MACE-MPA-0 (machine-learned potential) run on Sr6Pt2Pd (space group #162) finished: lowest ω_opt(Γ) (< 0 if imaginary) = 45.84 cm-1
PET-OMat-S+D3(BJ) (machine-learned potential) run on Al2AsSb (space group #156) finished: lowest ω_opt(Γ) (< 0 if imaginary) = 38.37 cm-1
PET-MAD-S 1.6 (machine-learned potential) run on BaIrP (space group #64) finished: lowest ω_opt(Γ) (< 0 if imaginary) = 50.52 cm-1
SevenNet-l3i5 (machine-learned potential) run on Zr2PdGe2 (space group #127) finished: lowest ω_opt(Γ) (< 0 if imaginary) = 40.51 cm-1
PBEsol run on IrRh4Al5 (space group #123) finished: lowest ω_opt(Γ) (< 0 if imaginary) = 71.93 cm-1
PBEsol run on Co2Pt2Ni3 (space group #139) finished: lowest ω_opt(Γ) (< 0 if imaginary) = 72.89 cm-1
PET-OMat-S (machine-learned potential) run on HfNi2Te3 (space group #12) finished: lowest ω_opt(Γ) (< 0 if imaginary) = 45.02 cm-1
PET-MAD-S 1.6 (machine-learned potential) run on Sr3Pd2As3 (space group #63) finished: lowest ω_opt(Γ) (< 0 if imaginary) = 41.41 cm-1
PET-OMat-S (machine-learned potential) run on RhCu5 (space group #12) finished: lowest ω_opt(Γ) (< 0 if imaginary) = 124.8 cm-1
r2SCAN run on In2Ga2N3As (space group #8) finished: lowest ω_opt(Γ) (< 0 if imaginary) = 51.97 cm-1
PET-MAD-S 1.6 (machine-learned potential) run on Cs2HfCl4Br2 (space group #12) finished: lowest ω_opt(Γ) (< 0 if imaginary) = 35.78 cm-1
PBEsol run on Y4PdCu2Zn (space group #166) finished: lowest ω_opt(Γ) (< 0 if imaginary) = 61.59 cm-1
PBEsol run on Cu2GeSSe2 (space group #44) finished: lowest ω_opt(Γ) (< 0 if imaginary) = 52.27 cm-1
PBEsol run on La2CoSi (space group #160) finished: lowest ω_opt(Γ) (< 0 if imaginary) = 54.51 cm-1
PBEsol run on FrTlCl3 (space group #225) finished: lowest ω_opt(Γ) (< 0 if imaginary) = -26.21 cm-1
PBEsol run on Rb2WF4Cl2 (space group #12) finished: lowest ω_opt(Γ) (< 0 if imaginary) = 31.28 cm-1
MACE-MPA-0 (machine-learned potential) run on Ni2Sn (space group #194) finished: lowest ω_opt(Γ) (< 0 if imaginary) = 18.99 cm-1
PBEsol run on Mg2Pb2Se3Te (space group #1) (remark: doubtful: it relaxed to a cell whose proportions differ from the given one's by over 8%) finished: lowest ω_opt(Γ) (< 0 if imaginary) = 48.18 cm-1
PET-OMat-S (machine-learned potential) run on Co5GaAl4 (space group #123) finished: lowest ω_opt(Γ) (< 0 if imaginary) = 97.46 cm-1
PET-OMat-S (machine-learned potential) run on MgAg2TeSe4 (space group #74) finished: lowest ω_opt(Γ) (< 0 if imaginary) = 33.06 cm-1
PET-OMat-S (machine-learned potential) run on W5Ir4Ni (space group #123) finished: lowest ω_opt(Γ) (< 0 if imaginary) = 49.63 cm-1
PBEsol run on FeCoZn (space group #107) finished: lowest ω_opt(Γ) (< 0 if imaginary) = 214.0 cm-1
PET-OMat-S (machine-learned potential) run on Hf8C2N3 (space group C2/m) finished: lowest ω_opt(Γ) (< 0 if imaginary) = 71.79 cm-1
PET-OMAD-S (machine-learned potential) run on PtPdSi (space group Amm2) finished: lowest ω_opt(Γ) (< 0 if imaginary) = 44.37 cm-1
MACE-MPA-0 (machine-learned potential) run on Mg4YPt5 (space group #123) finished: lowest ω_opt(Γ) (< 0 if imaginary) = 46.63 cm-1
PET-MAD-S 1.6+D3(BJ) (machine-learned potential) run on TiSi2C3 (space group P3m1) finished: lowest ω_opt(Γ) (< 0 if imaginary) = 158.4 cm-1
PBEsol run on InGa2AlO6 (space group #15) finished: lowest ω_opt(Γ) (< 0 if imaginary) = 77.79 cm-1
EAM (force field) run on NiAgCu4 (space group P-3m1) finished: lowest ω_opt(Γ) (< 0 if imaginary) = 36.77 cm-1
MACE-MPA-0 (machine-learned potential) run on Sc5CoNi4 (space group P4/mmm) finished: lowest ω_opt(Γ) (< 0 if imaginary) = 56.22 cm-1
PBEsol run on SrLaAuSTe2 (space group #63) finished: lowest ω_opt(Γ) (< 0 if imaginary) = 29.88 cm-1
MACE-MPA-0 (machine-learned potential) run on PdPt2NiGe2 (space group #156) finished: lowest ω_opt(Γ) (< 0 if imaginary) = 78.65 cm-1
PET-MAD-S 1.6+D3(BJ) (machine-learned potential) run on cesium hexachlorostannate (space group #164) finished: lowest ω_opt(Γ) (< 0 if imaginary) = 47.02 cm-1